Simulation summary

Compound, Space group, System, Method, Remark, Result
trigonal PtTe₂, P3̄m1, "Sb atom occupying a Te lattice site, 8.33% Sb substitution", PBE+D3(BJ), -, density of states within about 0.4 eV of the Fermi level 0.343 states/eV per atom
monoclinic ScBAs₂, Cm, "neutral O interstitial, 36 atoms per supercell", DFT (r2SCAN), -, density of states within about 0.4 eV of the Fermi level 0.209 states/eV per atom
trigonal ZrTiCl₆, P3̄1m, "Se atom occupying a Cl lattice site, 16.7% Se substitution", PBE+D3(BJ), -, density of states within about 0.4 eV of the Fermi level 0.195 states/eV per atom; net spin moment of the cell 0.079 μB; largest spin moment on one atom 0.051 μB
hexagonal MgBC, P6̄m2, -, WC, -, density of states within about 0.4 eV of the Fermi level 0.166 states/eV per atom
trigonal GeSSe, P3̄m1, "neutral missing S atom, 54 atoms per supercell", r2SCAN+D3(BJ), -, density of states within about 0.4 eV of the Fermi level 0.204 states/eV per atom
trigonal TiHfSe₄, P3̄m1, "As atom occupying a Se lattice site (next to 3 Ti), 6.25% As substitution", rev-vdW-DF2, -, density of states within about 0.4 eV of the Fermi level 0.256 states/eV per atom
orthorhombic Sr₂Ca₂InBi, Pmm2, -, WC, -, density of states within about 0.4 eV of the Fermi level 0.678 states/eV per atom
ScTi3N4, Cmmm, "C substituting for N (next to 1 Sc and 5 Ti), 25% C", RPBE, -, density of states within about 0.4 eV of the Fermi level 0.310 states/eV per atom
hexagonal VMoN₂, P6₃/mmc, -, DFT (PBE), -, density of states within about 0.4 eV of the Fermi level 0.305 states/eV per atom
Co, Fm-3m, -, DFT (PBE), doubtful, density of states within about 0.4 eV of the Fermi level 1.146 states/eV per atom
monoclinic MgMo₄Al, C2/m, "neutral Mo antisite on the Mg site, 36 atoms per supercell", r2SCAN+rVV10, -, density of states within about 0.4 eV of the Fermi level 0.687 states/eV per atom
trigonal Nb₃W₂C₂N₃, P3m1, "neutral O interstitial, 40 atoms per supercell", vdW-DF, -, density of states within about 0.4 eV of the Fermi level 0.175 states/eV per atom